Simulation summary

a single antimony atom on the (0001) face of rhenium was studied in r²SCAN+rVV10, where its shortest interatomic distance to Re at the top of the lowest hopping barrier equals 2.64 Å, its height above the topmost atom of the clean surface at the saddle point of the lowest-barrier hop equals 2.23 Å, its net Bader charge at the saddle point of the lowest-energy hopping path equals 0.01 e and its Hirshfeld spin moment (absolute value) of the diffusing adatom at the top of the lowest hopping barrier equals 0.00 μB.